Computed values

r2SCAN+rVV10 run on SnInSe2 (space group R-3m, #166) finished: reflectivity at 450 nm = 56 %, reflectivity at 550 nm = 48 %, reflectivity at 633 nm = 47 %, reflectivity at 650 nm = 46 %
HSE06 hybrid DFT run on InTaTeO5(TeO3) (space group Pca21) finished: computed Eg^dir = 3.89 eV, computed fundamental gap including spin–orbit effects = 3.86 eV, computed lowest direct bandgap including spin-orbit interaction = 3.86 eV
r2SCAN meta-GGA run on IrRhTaMg (space group I-4m2, #119) finished: imaginary dielectric function ε2 (interband only) at 3 eV = 17, imaginary dielectric function ε2 (interband only) at 5 eV = 12
r2SCAN+U run on VNpLiO6 (space group P-1, #2) finished: magnetic moment = 0.11 μ_B/atom
r2SCAN meta-GGA run on RhIrCu (space group P63mc) finished: Rh–Cu nearest-neighbor distance = 2.62 Å, Ir–Cu nearest-neighbor distance = 2.64 Å
r2SCAN meta-GGA run on AlGaZnF6 (space group P312, #149) finished: Bader partial charge averaged over Zn sites = 1.52 e, Bader partial charge averaged over Ga sites = 0.95 e, Bader partial charge averaged over Al sites = 2.63 e, Bader partial charge averaged over F sites = -0.85 e
r2SCAN+rVV10 run on YBaS2 (space group R3m, #160) finished: Y–S nearest-neighbor distance = 2.76 Å, Ba–S nearest-neighbor distance = 3.10 Å
r2SCAN+rVV10 run on C13H9ClO4 (space group P2_1, #4) finished: average volume per atom = 10.0 Å^3/atom
r2SCAN meta-GGA run on RuY2Ge (space group Amm2, #38) finished: unscreened Drude plasma energy = 2.89 eV, minimum unscreened plasma energy over polarizations = 2.15 eV, ħω of the lowest plasmon = 7.90 eV, localized surface plasmon resonance quality factor −ε1/ε2 at 633 nm = 0.17, solar absorptance at zero transmittance = 42 %, fraction of daylight transmitted by a 10-nm-thick film = 23 %
r2SCAN meta-GGA run on In6Ag6Sr (space group Immm, #71) finished: CIELAB lightness L* = 89, a* (CIELAB colour) = 0.00, yellowness (b*) = 3, CIELAB chroma C* = 3
r2SCAN+rVV10 run on C8H16BaN4O9S2 (space group P-1, #2) finished: Bader partial charge averaged over Ba sites = 1.70 e, Bader partial charge averaged over C sites = 0.83 e, Bader partial charge averaged over O sites = -1.26 e, Bader partial charge averaged over N sites = -1.34 e, Bader partial charge averaged over H sites = 0.53 e, Bader partial charge averaged over S sites = -0.04 e
r2SCAN meta-GGA run on Ru3Er2Ge5 (space group Ibam, #72) finished: shear modulus of elasticity = 76.1 GPa, modulus of elasticity in tension = 196 GPa, Poisson's ratio = 0.29, density ρ = 9.62 g/cm³, bulk modulus of elasticity = 151 GPa, AU = 0.13
r2SCAN meta-GGA run on Ca2Ni2Rh3B4 (space group Fmmm) finished: imaginary dielectric function ε2 (interband only) at 0.5 eV = 34, imaginary dielectric function ε2 (interband only) at 0.75 eV = 31, imaginary dielectric function ε2 (interband only) at 1 eV = 27, imaginary dielectric function ε2 (interband only) at 1.25 eV = 25, imaginary dielectric function ε2 (interband only) at 1.5 eV = 25, imaginary dielectric function ε2 (interband only) at 2 eV = 15
r2SCAN meta-GGA run on ScYO3 (space group Pnma, #62) finished: hydrostatic pressure coefficient of the energy gap = 9.5 meV/GPa, computed volume deformation potential of the band gap aV = -1.66 eV, computed dE_g^dir/d ln V = -1.66 eV, bulk modulus of elasticity = 176 GPa
r2SCAN meta-GGA run on AlTaTi2 (space group Cmcm, #63) finished: unscreened Drude plasma energy = 2.85 eV, minimum unscreened plasma energy over polarizations = 2.55 eV, ħω of the lowest plasmon = 18.39 eV, solar absorptance at zero transmittance = 42 %, fraction of daylight transmitted by a 10-nm-thick film = 21 %, spectral width of the hyperbolic regime = 0.00 eV
r2SCAN+rVV10 run on La5SbSe4 (space group Immm, #71) finished: average interband ε₂ between 800 and 2500 nm = 4.1